Simulation summary

gaseous CrBr, name: chromium monobromide
functional: CCSD(T)//ωB97X-D3(BJ)
remark: not checked against measurements
vertical ionization energy: 8.25 eV
adiabatic ionization energy: 8.18 eV
vertical electron affinity: 1.16 eV

polar o-Hf₀.₅Zr₀.₅O₂ with 6.25% of the cations replaced by Ti, (001) film at -1% biaxial strain, one quasi-random Hf15Zr15Ti2O64 cell
functional: r²SCAN+rVV10
volume per cation site: 32.75 Å³
mean polar displacement of the anions from their fluorite sites: 0.295 Å
mean in-plane stress (positive if tensile): -4.7 GPa

isolated system of one neutral niobium atom and one neutral technetium atom, lowest electronic state found, relative to the separate atoms
functional: scalar-relativistic r²SCAN
remark: not checked against measurements; r2SCAN's free Tc atom has a configuration that isn't the lowest in CCSD(T)
interaction energy (1.6 Å apart): 0.298 eV
interaction energy (1.8 Å apart): -4.132 eV
interaction energy (2 Å apart): -4.687 eV

the gas-phase reaction ZrEt(OMe)3 → ZrEt(OMe)2 + OMe
functional: PBE0-D3(BJ)
remark: not checked against measurements
bond dissociation enthalpy at 298 K: 467.0 kJ/mol
reaction entropy at 298 K and 1 bar: 165 J/(mol K)

wurtzite GaN with Mg on 8.33% of the cation sites and Hf on 8.33% of the cation sites, (0001) film at -2% biaxial strain, one quasi-random Ga40Mg4Hf4N48 cell
functional: LDA
remark: the same calculation in r2SCAN+rVV10 missed its lab check
optical permittivity perpendicular to c: 5.74
optical permittivity along c: 6.06

H-covered AlN(0001)-2×2 with N adatoms, neutral P atom on N's site, 1.00 nm² cell
functional: r²SCAN+rVV10
change in the cell's outward dipole (with P in an adatom's place, from the slab with P in the sixth atomic layer): -0.24 e Å
change in the cell's outward dipole (with P in the second atomic layer, from the slab with P in the sixth atomic layer): -0.08 e Å
change in the cell's outward dipole (with P in the fourth atomic layer, from the slab with P in the sixth atomic layer): 0.00 e Å

bare C54-TiSi2(001), surface Ti atom (bonded to 8 Si, and to Cl of the adsorbate; 0.1 Å above the adsorbate-free surface's top heavy atom) beside reacted ClF3 (split into Cl (on Ti) and 3 × F (on Ti)), coverage 0.64 per nm²
functional: PBEsol ΔSCF on r²SCAN+rVV10 geometries
remark: its lab check passed, but had no case like this; the thin slab distorts; the surface is metastable, as it has a lower form; its calibration, in a metal, may not carry over; other products may be lower
core-level Ti 2p3/2 binding energy (from the Fermi level, calibrated to one measured line): 454.25 eV

SiGe (F-43m) with Bi on 3.7% of the Si sites (8.7×10²⁰ cm⁻³), ordered alloy, periodic array of neutral dopants, at the undoped r2SCAN lattice, no spin-orbit coupling
functional: LAK on r²SCAN geometries
remark: not checked against measurements
shift on doping of the lowest level into which the conduction band edge splits: -0.082 eV
spectral weight of the lowest level into which the conduction band edge splits: 89 %
shift on doping of the second-lowest level into which the conduction band edge splits: 0.310 eV
spectral weight of the second-lowest level into which the conduction band edge splits: 9 %

α-Al₂O₃ (R3̄c), vacancy–Ge defect pair (V_O–Ge_Al), charge +1, atom: O with 3 Al at 1.87 to 1.98 Å and 1 Ge at 1.91 Å, 1.9 Å from the defect
functional: HSE06 ΔSCF on r²SCAN geometries
remark: such values missed their lab check
core-level O 1s binding-energy shift (relative to the perfect crystal): 0.43 eV

silicon dangling bond back-bonded to three silicon atoms near the interface of Si₂N₂O with Si(001), 1.0 Å into the Si from interface 2
functional: HISS
remark: one site in one model; shallow levels aren't counted
stable charge with the Fermi level at the VBM of Si: 1 e
stable charge with the Fermi level at the CBM of Si: -1 e

dissociative electron attachment to gas-phase SbBr₃ yielding SbBr₂⁻ + Br
functional: PBE0-D3(BJ)//ωB97X-D3(BJ)
remark: not checked against measurements; a ground state's spin is unsure
thermochemical threshold energy at 0 K: 0.80 eV

amorphous In-Ga oxide (In:Ga = 2:1), O atom (bonded to 4 In and 1 Ga; 3.07 Å from the defect) at an O vacancy (charge 0; the missing O was bonded to 4 In; nearest metals In at 1.9 Å, In at 2.1 Å, In at 2.2 Å, In at 2.6 Å and In at 3.6 Å)
functional: LAK on r²SCAN geometries
remark: such values missed their lab check; a learned potential made the glass; it may ionize in a larger cell
quadrupole coupling C_Q of ¹⁷O: 0.81 MHz